DFT results

When monoclinic Cl6HgPt (space group C2/m, #12) (under uniaxial strain of -3% in the [001] direction) is calculated with MACE-MPA-0+D3(BJ) (machine-learned potential) (remark: without LO-TO splitting), the maximum zone-center phonon frequency (no LO-TO splitting) is 337 cm^-1.
When orthorhombic AlAs2BiIn2 (space group Imm2, #44) is calculated with DFT-PBEsol (remark: without LO-TO splitting), the maximum zone-center phonon frequency (no LO-TO splitting) is 313 cm^-1.